* Ru6ZnGaSn4 (P6/mmm): GGA-PBEsol magnetization M 0.20 μB per atom
* Ti4InGa (C2/m): GGA-PBEsol Debye temperature derived from elastic moduli 399.2 K
* In3GaSe4 (R3m), +1.6% uniaxial strain along [11-20]: r²SCAN+D3(BJ)-ATM calculated band gap Eg 0.68 eV
* Ca2SnGeSe4 (P2/m), -1.5% biaxial strain in the (001) plane: r2SCAN meta-GGA lowest zone-center optical phonon frequency (negative if imaginary) -40.18 cm^-1
* Sr3CaRuN4 (P1): GGA-PBEsol formation energy per atom -0.57 eV per atom
* WNi3In2 (P4/mmm): HSEsol (remark: without LO-TO splitting) top zone-centre optical mode 227 cm^-1
* Sc2AsSe (R-3m), on the lattice of Sc2AsS: LAK density of states N(E) averaged over approximately EF ± 0.2 eV 0.386 states/eV per atom, average electron speed at the Fermi level 6.047 10⁵ m/s
* BaCuAl6 (P4/mmm): SOGGA formation energy per atom -0.17 eV per atom
* TaNb3C2As2 (P3m1): r²SCAN+SOC calculated band gap Eg 0.00 eV
* Zn2Cd4SeTe5 (P3m1), -1.5% biaxial strain in the (0001) plane: HSE06 hybrid DFT lowest zone-center optical phonon frequency (negative if imaginary) 21.09 cm^-1
* RbFeO6Cl (P312): LDA+U largest local magnetic moment (spin contribution) 1.948 μ_B
* Na2AcYTe2S2 (P2/m): GGA-PBEsol G_VRH 20.32 GPa, isotropic Young's modulus in the Voigt–Reuss–Hill (VRH) scheme 50.43 GPa, maximum zone-centre vibrational frequency of the computational cell 231.2 cm^-1, ν_VRH 0.241, longitudinal sound velocity vl (polycrystalline) 3.535 km/s, transverse elastic wave velocity in the polycrystal 2.065 km/s